α-Ga2O3 (R-3c) doped with Ta on 1.56% of the Ga sites (6.5×10²⁰ cm⁻³), neutral dopants repeated periodically, r2SCAN lattice constants of the undoped host, site symmetry 1, SOC neglected
functional: r2SCAN
remark: not checked against measurements; another form is close in energy, and other methods may prefer it
mean energy of the second-lowest minority-spin Ta d level in the conduction band (above the valence band edge): 5.84 eV
bottom of the second-lowest minority-spin Ta d level in the conduction band (above the valence band edge): 5.74 eV
top of the second-lowest minority-spin Ta d level in the conduction band (above the valence band edge): 5.90 eV
filling of the second-lowest minority-spin Ta d level in the conduction band: 0.0 %
share on Ta of the second-lowest minority-spin Ta d level in the conduction band: 48 %